Simulation summary

TaNbW6 intermetallic [Pmmm, orthorhombic] / PBEsol+DMFT / maximum dynamically screened moment of a d shell in the paramagnetic state 0.000 μB / largest equal-time local magnetic moment of any d shell 1.699 μB / quasiparticle mass enhancement 1.010
NbCo4Al intermetallic [F-43m, cubic], Zn at the Al position (Zn(Al)), 1 in 4 / PET-OMat-S (machine-learned potential) / energy of substitution 0.79 eV
Pb4SnSe2Te3 [Imm2] / LDA (remark: doubtful: it includes the strain energy of another functional's geometry) / formation energy per atom -0.36 eV per atom
Ca3Ni2Ga3 intermetallic [P-1, triclinic], neutral vacancy on the Ca sublattice (V(Ca)) (14-fold site), 32-atom cell / r2SCAN+rVV10 / near-Fermi-level density of states (DOS, window half-width ≈ 0.4 eV) 0.535 states/eV per atom